Calculated properties

monoclinic Nb₂As₃ [C2/m, monoclinic] was studied in DFT (r2SCAN), where its bulk modulus B0 equals 95 GPa.
The (130) surface of Hg5Pb [Pmmn] was studied in DFT-PBEsol, where its vacuum work function equals 4.19 eV.
Within r2SCAN+rVV10, harmonic, LaTiO2N [I212121] is found to have a r2SCAN wavenumber of the lowest Γ-point optical phonon (negative when imaginary) of 36 1/cm, a highest optical phonon frequency at the Gamma point calculated with r2SCAN without LO/TO splitting of 868 1/cm, a softest cell-doubling zone-boundary phonon in r2SCAN (imaginary frequencies given as negative) of -57 1/cm, a largest-magnitude imaginary frequency in the r2SCAN phonon spectrum (shown as negative, 0 if none) of -57 1/cm and a highest frequency in the r²SCAN phonon dispersion of 897 1/cm.
Within DFT (r2SCAN), monoclinic FeCr₂Se₄ [C2/m, monoclinic] is found to have an enthalpy of formation of -0.69 eV atom⁻¹.
Within DFT (r2SCAN), the (213̄0) hexagonal PaZnGa surface [P6₃/mmc, hexagonal] is found to have a surface formation energy of 1.51 J m⁻².
hexagonal Rh₃Cu₂Sb [P6̄2m, hexagonal] (spin-orbit: if heavy) was studied in Eliashberg theory (on r2SCAN's linear response, with PBEsol's spin-orbit correction), where its superconducting critical temperature Tc (isotropic Migdal–Eliashberg, r2SCAN, with any spin–orbit coupling correction) equals 0.0 K, its anisotropic Migdal–Eliashberg critical temperature Tc (r²SCAN, SOC-corrected where applicable) equals 0.0 K, its electron-phonon interaction constant λ equals 0.25, its electron-phonon-coupling-weighted log-average phonon energy equals 17.2 meV, its linear specific heat coefficient γel (r2SCAN, incl. any SOC correction) equals 9.53 mJ/(mol K²) and its electron–phonon coupling constant times mean square phonon energy (r2SCAN, including any spin–orbit correction) equals 90 meV².
Within DFT (r2SCAN), the (112̄0) rhombohedral Li₄Sn₃O₈ surface [R3̄m, rhombohedral] (remark: may be polar) is found to have a surface formation energy of 1.79 J m⁻².
Within hybrid DFT (HSE06), tetragonal Ag₂CdSiTe₄ [I4̄, tetragonal] is found to have a calculated direct gap Eg^dir of 1.48 eV.
V5Si3 [I4/mcm] was studied in DFT (r2SCAN), where its bulk modulus B0 equals 208 GPa.
Within DFT (r2SCAN), cubic Mg₃NF₃ [Pm3̄m, cubic] is found to have a κL along a at 300 K (BTE, r2SCAN) of 19.35 W/(m K), a lattice thermal conductivity along the b axis at 300 K (BTE, r2SCAN) of 19.35 W/(m K), a lattice thermal conductivity along the c axis at 300 K (BTE, r2SCAN) of 19.35 W/(m K), a Λ at κ_cum/κL = 0.5 (r2SCAN phonon BTE, 300 K) of 34.2 nm, an average lattice thermal conductivity κL at 300 K without isotope scattering (Boltzmann transport equation, r2SCAN) of 19.88 W/(m K) and a proportion of heat-carrying phonon scattering due to four-phonon interactions in an r2SCAN BTE calculation at 300 K of 16.0 %.
The (101̄) surface plane of LSO (Lu₂SiO₅) was studied in DFT (r2SCAN), where its IP equals 7.12 eV.
the (105) orthorhombic Th₅GeAs₄ surface [Immm, orthorhombic] was studied in DFT (r2SCAN), where its vacuum work function equals 3.04 eV.
monoclinic Cd₃V₂O₈ [C2/m, monoclinic] was studied in r2SCAN+U, where its bulk modulus B0 equals 114 GPa.
orthorhombic NiPdSi₂ [Pmc2₁, orthorhombic] was studied in isotropic Eliashberg theory in r2SCAN, where its isotropic Migdal–Eliashberg critical temperature equals 0.0 K.
Ga6Se7 [P21/m] (wavelength: 570, thickness: 1500, diameter: 20, bias: 2, gap: HSE06, bands: hse06) was studied in a photodiode's simulation (drift-diffusion, with HSE06's gap and carriers and r2SCAN's spectrum), where its PD bandwidth equals 2.02 GHz, its quantum efficiency η at λ = 570 nm equals 99 %, its η × f_3dB equals 2.01 GHz and its saturation photocurrent per unit area equals 304.1 A/cm².
tetragonal Ra₃GaSbO₇ [I4mm, tetragonal] was studied in HSE06 with spin-orbit coupling, where its bandgap calculated using HSE06 with SOC equals 2.46 eV, its HSE06 spin splitting at the valence band maximum equals 0.000 meV, its Rashba parameter at the valence band maximum (HSE06) equals 0.00 eV Å, its CBM spin splitting (HSE06) equals 0.000 meV, its HSE06 Rashba coefficient αR at the CBM equals 0.04 eV Å and its valley splitting at the valence band maximum (HSE06) equals 0.000 meV.